Crystal & Space group & System & Functional & Remark & Result & experiment \\
\hline
rutile TiO$_{2}$ & - & - & rSCAN & doubtful: it includes the strain energy of another functional's geometry & relative total energy (Pbcn phase taken as zero) 3.98 meV atom⁻¹ & - \\
Ca$_{2}$Sn$_{4}$Se$_{3}$S$_{3}$ & P2/m & - & HSE06 hybrid DFT & - & ΔE$_{f}$ -0.95 eV per atom & - \\
ScAgSi & P$\bar{6}$2m & - & DFT-LDA & - & near-Fermi-level density of states (DOS, window half-width ≈ 0.2 eV) 0.211 states/eV per atom & - \\
Sc$_{4}$PAsBi$_{2}$ & P2/m & -3% equibiaxial strain in (010), other strain components zero & HSE06 hybrid DFT & - & calculated band gap E$_{g}$ 0.00 eV & - \\
NiPbH$_{6}$ & R$\bar{3}$m & biaxial ε$_{∥}$ = +1.2%, (10$\bar{1}$0) plane & DFT (PBEsol) & - & mean atomic volume 8.8 A^3/atom & - \\
Co$_{2}$AgS$_{4}$ & Fd$\bar{3}$m & P = 5 GPa & r2SCAN meta-GGA & - & near-Fermi-level density of states (DOS, window half-width ≈ 0.4 eV) 0.453 states/eV per atom & - \\
BaRhIrSi$_{2}$ & I$\bar{4}$m2 & - & DFT (PBEsol) & - & mean atomic volume 19.6 A^3/atom & - \\
Sc$_{3}$Sb$_{2}$Te & P6$_{3}$/mmc & uniaxial strain ∥ [1$\bar{1}$00]: +2% & r2SCAN meta-GGA & - & mean atomic volume 25.9 A^3/atom & - \\
CaO$_{2}$ & C2/c & - & DFT-LDA & - & calculated E$_{g}$ (direct) 3.036 eV & - \\
Ta$_{3}$Nb$_{7}$ & C2/m & biaxial ε$_{∥}$ = +0.5%, (010) plane & DFT (PBEsol) & - & calculated band gap E$_{g}$ 0.00 eV & - \\
ReO3-type WO$_{3}$ & - & - & MN12-SX & - & calculated E$_{g}$ (direct) 3.143 eV & WO3 (P21/c): smallest direct gap 3.5 eV (direct optical gap, photoelectrochemical) \\
NiWS4 & P2/c & - & r2SCAN meta-GGA & - & near-Fermi-level density of states (DOS, window half-width ≈ 0.4 eV) 0.556 states/eV per atom & - \\
Mg2HfAu2Ga2 & R-3m & - & r2SCAN meta-GGA & - & mean atomic volume 18.5 A^3/atom & - \\
In2Ga3N2Sb3 & R3m & - & DFT-LDA & - & calculated band gap E$_{g}$ 0.00 eV & - \\
CrRhNi$_{2}$ & F222 & - & DFT (PBEsol) & doubtful: it relaxed to a cell whose proportions differ from the given one's by over 8% & near-Fermi-level density of states (DOS, window half-width ≈ 0.4 eV) 1.233 states/eV per atom; highest spin magnetic moment among all atomic sites 1.385 Bohr magnetons & - \\
In$_{9}$GaPb$_{2}$ & P4/mmm & - & PET-OMat-S (machine-learned potential) & doubtful: it relaxed to a cell whose proportions differ from the given one's by over 8% & ΔE$_{f}$ 0.01 eV per atom & - \\
Ca$_{3}$LaSe$_{4}$ & Cmmm & uniaxial strain ∥ [010]: -0.75% & PET-OMAD-S (machine-learned potential) & - & mean atomic volume 25.7 A^3/atom & - \\
La2Pt4Al3Si & P-4m2 & - & r2SCAN meta-GGA & - & mean atomic volume 19.2 A^3/atom & - \\
LaMoN3 & Ama2 & on the lattice of YMoN3 & GW (G0W0 from r²SCAN) & - & calculated E$_{g}$ (direct) 2.318 eV; median optical transition energy 6.200 eV & - \\
In$_{2}$Te$_{3}$ & Imm2 & - & rVV10 & - & calculated band gap E$_{g}$ 0.00 eV & In2Te3 (F-43m): band gap 1.2 eV \\
FeCoF$_{6}$ & R$\bar{3}$ & - & HISS & - & net magnetic moment μ 0.12 μB/atom & - \\
Co$_{3}$CuN & Pm$\bar{3}$m & - & DFT-LDA & - & net magnetic moment μ 0.46 μB/atom & - \\
NbMo & C2/m & - & PET-OMAD-S (machine-learned potential) & - & bulk modulus B 201 GPa & - \\
NaUO$_{4}$ & R$\bar{3}$m & +3.6% equibiaxial strain in (0001), other strain components zero & DFT (PBEsol) & - & lowest q = 0 optical phonon frequency ν$_{opt}$ (minus sign if imaginary) 90.84 1/cm & - \\